formula & symmetry & system & method & remark & result \\
\hline
Ca$_2$GaGeAs & P2$_1$/m & phosphorus substitutional on germanium, sublattice concentration 1/6 & LDA & doubtful: it includes the strain energy of another functional's geometry & substitution energy E$_{sub}$ -0.46 eV \\
MgNiSi & Pnma & (010) surface, 9.9 Å film & PBEsol & - & density of states N(E) averaged over approximately E$_F$ ± 0.2 eV 0.436 states/eV per atom \\
C15 TiCo$_2$ & Fd$\bar{3}$m & niobium substitutional on titanium, sublattice concentration 1/8 & SG4 & - & substitution energy E$_{sub}$ 0.45 eV \\
disilicon carbide & I$\bar{4}$m2 & - & PBEsol & - & density of states N(E) averaged over approximately E$_F$ ± 0.4 eV 0.208 states/eV per atom \\
Sr$_2$CoAuN & P4/mmm & - & PBEsol+DMFT & - & largest long-lived d-shell local moment in the paramagnetic state 0.829 μB; maximum instantaneous local moment of a d shell 1.672 μB \\
HfZrPd$_4$In$_2$(11$\bar{2}$0) surface & P$\bar{6}$m2 & 11.2 Å slab & PBEsol & - & γ$_{surf}$ 1.61 J m⁻² \\
Na2TlSbI6 & R3 & neutral I vacancy (site 2 of 2), 30-atom cell & r2SCAN & - & net spin magnetization integrated over the cell 1 μB; largest single-site spin moment (m$_{max}$) 0.500 μB \\
Co$_4$Sb$_4$TeS$_3$ & P1 & - & HSE06 & doubtful: it includes the strain energy of another functional's geometry & E$_f$ -0.29 eV/atom \\
LaZn$_2$GaGe & Cmme & aluminum substitutional on germanium, sublattice concentration 1/6 & HSEsol & - & density of states N(E) averaged over approximately E$_F$ ± 0.4 eV 0.179 states/eV per atom \\
Zr3S2Se4 & R3 & - & r²SCAN+D3(BJ) & - & E$_f$ -1.67 eV/atom \\
Pd$_4$Cu$_5$ & I4/mmm & - & HISS & - & density of states N(E) averaged over approximately E$_F$ ± 0.2 eV 0.217 states/eV per atom \\
Cd$_3$SnSe$_4$ & P4/mmm & neutral antisite selenium on the cadmium sublattice (site 1 of 2), supercell of 32 atoms & r2SCAN & - & density of states N(E) averaged over approximately E$_F$ ± 0.4 eV 0.105 states/eV per atom \\
ordered Hf$_{0.5}$Zr$_{0.5}$Ge(110) surface & Pmc2$_1$ & 9.4 Å slab & PET-OMAD-S (machine-learned potential) & - & γ$_{surf}$ 1.81 J m⁻² \\
Ir$_2$Ni$_8$Zn & C2/m & - & SevenNet-0 (machine-learned potential) & - & E$_f$ -0.03 eV/atom \\
ScHf5C6 & C2/m & (010) surface, 4.9 Å film & r2SCAN & - & workfunction 3.84 eV \\
BaCu2Si & P63/mmc & (10-10) surface, 3.6 Å film & MGGAC & - & calculated E$_{gap}$ 0.00 eV \\
ordered Al$_{0.5}$In$_{0.5}$N & P4/mmm & - & vdW-DF3-opt2 & - & bulk modulus B 203 GPa \\
Al$_4$P$_2$BiAs & I$\bar{4}$ & - & rSCAN & - & CBM effective mass 0.26 m_0 \\
A15 Nb$_3$Ir & - & zinc substitutional on iridium, sublattice concentration 1/8 & r²SCAN+SOC & - & density of states N(E) averaged over approximately E$_F$ ± 0.4 eV 0.717 states/eV per atom \\
Pt2CuAl & P4/mmm & Li substituting for Pt, 1 in 16 & PBEsol & - & substitution energy E$_{sub}$ 0.63 eV \\
NiCu$_5$(10$\bar{1}$0) surface & P$\bar{3}$m1 & 4.3 Å slab & r2SCAN & - & mean nearest-neighbor separation 2.418 Å; film thickness measured between the outermost atomic centers 3.461 Å; smallest interatomic separation 2.340 Å \\
RuNi8 & I4/mmm & (100) surface, 11.2 Å film & HSE06 & doubtful: the cells may be in different spin or electronic states, so their differences needn't come from the stated change & density of states N(E) averaged over approximately E$_F$ ± 0.2 eV 0.254 states/eV per atom; DOS spin polarization near E$_F$ -13.23 % \\
In6N3PAs2 & P31m & (10-10) surface, 11.5 Å film & PBEsol & - & γ$_{surf}$ 0.21 J m⁻² \\
InGa$_2$AlSb$_4$ & I$\bar{4}$2m & neutral hydrogen interstitial defect, supercell of 32 atoms & HSE06 & - & calculated largest eigenvalue gap in the neighborhood of the Fermi level 0.490 eV; calculated energy gap between occupied and unoccupied states 0.000 eV \\